DFT results

* HCHO on NH-terminated TiN(111), with 1 ML NH in the next-layer N sites, coverage 1.08 per nm², intact: r2SCAN+rVV10 (remark: an idealized termination) net charge of the adsorbed species by Bader partitioning -0.07 e, work function shift upon adsorption 0.16 eV
* Cu(111) with adsorbed cyclo-CH(O)CH2CHCHCHCHCH2CH: rev-vdW-DF2 net charge of the adsorbed species by Bader analysis -0.90 e, adsorption-induced work function shift Δφ for a surface area of 0.9 nm² per adsorbate -1.04 eV, maximum harmonic vibrational wavenumber of the adsorbate 3028 cm-1
* H2 adsorbed on Ru(0001) precovered with 5.9 I per nm², 1.02 nm² cell: rev-vdW-DF2 net charge of the adsorbed species by Bader analysis -0.03 e, adsorbate-induced work function change -0.05 eV, maximum harmonic vibrational wavenumber of the adsorbate 2571 cm-1
* Co(CO)3(NO)* on Co/Si-terminated CoSi(100) precovered with 6.8 Cl*/nm², 1.17 nm² cell: rev-vdW-DF2 (remark: the surface itself rearranges; a bond is so stretched that an adsorbate may be little more than its pieces; the layer rearranges into a higher form than its reference, and a lower one may exist) net charge of the adsorbed species by Bader analysis -1.78 e, adsorbate-induced work function change -0.38 eV, maximum harmonic vibrational wavenumber of the adsorbate 2050 cm-1
* Mo(CO)6 on OH-terminated 4H-SiC(0001), all top-layer Si dangling bonds capped by OH, coverage 1.02 per nm², intact: r2SCAN+rVV10 (remark: an idealized termination) net charge of the adsorbed species by Bader partitioning 0.00 e, vacuum level shift ΔE_vac due to adsorption 0.00 eV
* CH3C(CH)NH2 on Co(0001): rev-vdW-DF2 net charge of the adsorbed species by Bader analysis -0.44 e, adsorption-induced work function shift Δφ for a surface area of 0.85 nm² per adsorbate -1.22 eV, maximum harmonic vibrational wavenumber of the adsorbate 3396 cm-1
* atomic B adsorbed on Si-terminated MnP-type RhSi(011) (axes b < a < c): rev-vdW-DF2 net charge of the adsorbed species by Bader analysis -1.02 e, adsorption-induced work function shift Δφ for a surface area of 1.58 nm² per adsorbate 0.12 eV, maximum harmonic vibrational wavenumber of the adsorbate 720 cm-1
* Al(acac)Cl adsorbed on Al/Co-terminated CoAl(110), acac: acetylacetonate: rev-vdW-DF2 (remark: the program warned about an electronic state) net charge of the adsorbed species by Bader analysis -0.81 e, adsorption-induced work function shift Δφ for a surface area of 0.91 nm² per adsorbate -0.05 eV, maximum harmonic vibrational wavenumber of the adsorbate 3023 cm-1
* CHC(C)C on Ni(111): rev-vdW-DF2 net charge of the adsorbed species by Bader analysis -1.06 e, adsorption-induced work function shift Δφ for a surface area of 0.85 nm² per adsorbate -0.05 eV, maximum harmonic vibrational wavenumber of the adsorbate 2982 cm-1
* HCHO/Si(100) adsorption system, bare p(2×2) substrate with buckled dimers, coverage 0.85 per nm², intact: r2SCAN+rVV10 net charge of the adsorbed species by Bader partitioning -1.44 e, vacuum level shift ΔE_vac due to adsorption -0.09 eV
* N2O on bare CoSi2(111) terminated by a Si-Co-Si trilayer, coverage 0.91 per nm², intact: r2SCAN+rVV10 (remark: at best metastable, as a reacted form is lower in r2SCAN+rVV10) net charge of the adsorbed species by Bader partitioning -1.58 e, work function shift upon adsorption 0.12 eV
* CF adsorbed on Ir(111), with a quarter layer of O in fcc hollows (2×2), coverage 0.98 per nm², intact: r2SCAN+rVV10 (remark: at best metastable, as a reacted form is lower in r2SCAN+rVV10; a bond of the surface opens) net charge of the adsorbed species by Bader partitioning 0.78 e, work function shift upon adsorption 0.13 eV, adsorbate magnetic moment, Hirshfeld spin analysis, magnitude 0.00 μB
* adsorbed O2 on bare Rh(111), coverage 1.01 per nm², intact: r2SCAN+rVV10 net charge of the adsorbed species by Bader partitioning -0.78 e, work function shift upon adsorption 0.28 eV, adsorbate magnetic moment, Hirshfeld spin analysis, magnitude 0.00 μB
* adsorbed Cl atom on the Si-terminated tetragonal MoSi2(112) surface precovered with 16.9 Si atoms/nm², 1.24 nm² cell: rev-vdW-DF2 (remark: the surface itself rearranges; the layer rearranges into a lower form than its reference; the layer has a lower arrangement that the search missed) net charge of the adsorbed species by Bader analysis -0.74 e, adsorbate-induced work function change 0.11 eV, maximum harmonic vibrational wavenumber of the adsorbate 324 cm-1
* (bis(trimethylsilyl)amido)diethylindium adsorbed on α-cristobalite SiO2(101) with 4.9 single silanols per nm², coverage 0.61 per nm², intact: r2SCAN+rVV10 net charge of the adsorbed species by Bader partitioning 0.12 e, vacuum level shift ΔE_vac due to adsorption -0.32 eV
* surface-bound SiBrI2 on (210)-oriented TiSi (silicon termination, axial lengths b < c < a): rev-vdW-DF2 (remark: some starts fell apart, so it may be short-lived) net charge of the adsorbed species by Bader analysis -0.69 e, adsorption-induced work function shift Δφ for a surface area of 0.97 nm² per adsorbate 0.38 eV, maximum harmonic vibrational wavenumber of the adsorbate 374 cm-1
* adsorbed CF on bare W(110), coverage 0.88 per nm², intact: r2SCAN+rVV10 net charge of the adsorbed species by Bader partitioning -1.08 e, work function shift upon adsorption 0.18 eV, adsorbate magnetic moment, Hirshfeld spin analysis, magnitude 0.00 μB
* MoOCl4 adsorbed on Mo(110) precovered with 23.2 B per nm², 1.12 nm² cell: rev-vdW-DF2 (remark: an adsorbed state may be short-lived) net charge of the adsorbed species by Bader analysis -1.13 e, adsorbate-induced work function change -0.14 eV, maximum harmonic vibrational wavenumber of the adsorbate 831 cm-1
* SiMe4 adsorbed on fluorinated monoclinic ZrO2(-111), with 18.0 F per nm², coverage 0.75 per nm², intact: r2SCAN+rVV10 (remark: the surface is metastable, as it has a lower form) net charge of the adsorbed species by Bader partitioning 0.05 e, vacuum level shift ΔE_vac due to adsorption -0.25 eV
* Mo(NH2)F2 adsorbed on Mo/N-terminated β-Mo2N(001): rev-vdW-DF2 net charge of the adsorbed species by Bader analysis -0.63 e, adsorption-induced work function shift Δφ for a surface area of 1.08 nm² per adsorbate 0.61 eV, maximum harmonic vibrational wavenumber of the adsorbate 3410 cm-1
* SiCl2SiCl3–ScSi(010) adsorption system (scandium/silicon surface termination, Miller indices in the c < a < b setting): rev-vdW-DF2 (remark: a bond is so stretched that an adsorbate may be little more than its pieces) net charge of the adsorbed species by Bader analysis -1.64 e, adsorption-induced work function shift Δφ for a surface area of 1.16 nm² per adsorbate 1.09 eV, maximum harmonic vibrational wavenumber of the adsorbate 512 cm-1
* AlMe2Cl adsorbed on bare wurtzite ZnO(10-10), coverage 0.75 per nm², intact: r2SCAN+rVV10 (remark: at best metastable, as a reacted form is lower in r2SCAN+rVV10) net charge of the adsorbed species by Bader partitioning 0.13 e, vacuum level shift ΔE_vac due to adsorption 0.24 eV
* CNH2(ads) on RuAl(100) with Al termination: rev-vdW-DF2 net charge of the adsorbed species by Bader analysis -1.82 e, adsorption-induced work function shift Δφ for a surface area of 1.07 nm² per adsorbate -0.16 eV, maximum harmonic vibrational wavenumber of the adsorbate 3364 cm-1
* Al(CH3CH(CH2)CH3)(N(CH3)2) adsorbed on Al-terminated Al3Ti(110): rev-vdW-DF2 net charge of the adsorbed species by Bader analysis -0.47 e, adsorption-induced work function shift Δφ for a surface area of 1.4 nm² per adsorbate -0.44 eV, maximum harmonic vibrational wavenumber of the adsorbate 2997 cm-1
* adsorbed Ni(CO)3 on Al/Ni-terminated NiAl(110): rev-vdW-DF2 net charge of the adsorbed species by Bader analysis -0.77 e, adsorption-induced work function shift Δφ for a surface area of 0.94 nm² per adsorbate 0.40 eV, maximum harmonic vibrational wavenumber of the adsorbate 2045 cm-1
* CH3CH2CH2 adsorbed on Al-terminated γ-TiAl(110): rev-vdW-DF2 net charge of the adsorbed species by Bader analysis -0.72 e, adsorption-induced work function shift Δφ for a surface area of 1.37 nm² per adsorbate 0.09 eV, maximum harmonic vibrational wavenumber of the adsorbate 3000 cm-1
* Mo(NMe2)4 adsorbed on amorphous HfO2 with 6.7 OH per nm², coverage 0.84 per nm², intact: r2SCAN+rVV10 (remark: a lower magnetic state wasn't used; one small patch, and a learned potential made the glass; at best metastable, as a reacted form is lower in r2SCAN+rVV10) net charge of the adsorbed species by Bader partitioning 0.06 e, vacuum level shift ΔE_vac due to adsorption -0.42 eV
* NH3 adsorbed on fluorinated MgO(111), with 13.1 bridging F per nm², coverage 1.09 per nm², intact: r2SCAN+rVV10 net charge of the adsorbed species by Bader partitioning 0.03 e, vacuum level shift ΔE_vac due to adsorption -0.71 eV
* NH2 adsorbed on β-Si3N4(0001) with 6.0 NH2 and 6.0 NH per nm², coverage 0.67 per nm², intact: r2SCAN+rVV10 net charge of the adsorbed species by Bader partitioning -0.07 e, vacuum level shift ΔE_vac due to adsorption 0.08 eV, adsorbate magnetic moment, Hirshfeld spin analysis, magnitude 0.89 μB
* HCOOH adsorbed on the clean RuO2(110) surface, coverage 0.85 per nm², intact: r2SCAN+rVV10 (remark: the slab's magnetism is unchecked; the slab's magnetism is probably much exaggerated; at best metastable, as a reacted form is lower in r2SCAN+rVV10) net charge of the adsorbed species by Bader partitioning 0.08 e, work function shift upon adsorption -0.54 eV, adsorbate magnetic moment, Hirshfeld spin analysis, magnitude 0.01 μB
* SiCl4 adsorbate on a clean NiSi(010) substrate, space group Pnma (No. 62, standard setting), b shortest, coverage 0.89 per nm², intact: r2SCAN+rVV10 (remark: the thin slab distorts; the surface is metastable, as it has a lower form; at best metastable, as a reacted form is lower in r2SCAN+rVV10) net charge of the adsorbed species by Bader partitioning -1.06 e, work function shift upon adsorption 0.18 eV
* HF adsorbed on GaAs(100)-(2×2), ending in As-S pairs, coverage 0.78 per nm², intact: r2SCAN+rVV10 net charge of the adsorbed species by Bader partitioning -0.06 e, vacuum level shift ΔE_vac due to adsorption 0.04 eV